{"compound": "Ag5GeTe6", "space_group": "#12", "method": "r²SCAN+rVV10", "per-atom electron population of the occupied Ag(4d) states": 9.8, "centroid of the occupied Ag 4d PDOS (EF = 0) [eV]": -4.56, "per-atom electron population of the occupied Ge(4s) states": 1.7, "centroid of the occupied Ge 4s PDOS (EF = 0) [eV]": -8.05, "per-atom electron population of the occupied Ge(4p) states": 2.4, "per-atom electron population of the occupied Te(5s) states": 1.9}
{"compound": "CaCl6Na2Pb", "space_group": "#146", "method": "r²SCAN+rVV10", "shortest Na–Cl bond length [Å]": 2.71, "shortest Ca–Cl bond length [Å]": 2.72, "shortest Pb–Cl bond length [Å]": 2.86}
{"compound": "MgNa2NpSe4", "space_group": "#10", "method": "r²SCAN", "hole mass along the b-axis [mₑ]": 0.61, "valence-band hole effective mass at an angle of 3° to c [mₑ]": 11}
{"compound": "Co2O9RuSr3", "space_group": "#1", "method": "r²SCAN+U", "heat of formation [eV/atom]": -2.04}
{"compound": "Au6Cu5Hf", "space_group": "#71", "method": "r²SCAN", "heat of formation [eV/atom]": -0.15}
{"compound": "Br3Pd", "space_group": "#15", "method": "r²SCAN+rVV10 shifted to the HSE06 gap", "RI at 589 nm (23° from the c axis)": 2.90, "refractive index at 589 nm for light polarized along b": 3.52, "589 nm refractive index along an indicatrix axis inclined at 34° to a": 3.75}
{"compound": "Zr4GeSi3", "space_group": "Pm", "method": "r²SCAN", "atomic volume [Å^3/atom]": 17.9}
{"compound": "F7K3Te", "space_group": "#8", "method": "r²SCAN shifted to the HSE06 gap", "refractive index n (λ → ∞)": 1.51, "electronic contribution to the dielectric constant": 2.27, "refractive index at 589 nm": 1.53, "Δn (long-wavelength limit)": 0.012, "double refraction for 589 nm light": 0.014, "Abbe number": 37}
{"compound": "Ni3O8Zn2", "space_group": "#12", "method": "GW (G₀W₀@r²SCAN)", "calculated minimum direct energy gap [eV]": 1.86, "spectral weight of the quasiparticle peak at the VBM": 0.66, "quasiparticle weight at the conduction band minimum": 0.67, "calculated SOC-corrected band gap [eV]": 1.83, "calculated spin-orbit-corrected direct band-gap energy [eV]": 1.86}
{"compound": "Cl6TiV2", "space_group": "#12", "method": "HSE06", "largest sphere-integrated V moment magnitude [μB]": 2.49, "largest sphere-integrated Ti moment magnitude [μB]": 1.53}
{"compound": "Y2ScIn2", "space_group": "Immm", "method": "r²SCAN", "mean net atomic charge of Y from Bader analysis [e]": 1.50, "mean net atomic charge of Sc from Bader analysis [e]": 1.11, "mean net atomic charge of In from Bader analysis [e]": -2.05}
{"compound": "IrTe2Y6", "space_group": "#189", "method": "r²SCAN+rVV10", "product of resistivity and electron mean free path along the least favourable axis [×10⁻¹⁶ Ω m²]": 56.2, "transport spin polarization [%]": 13}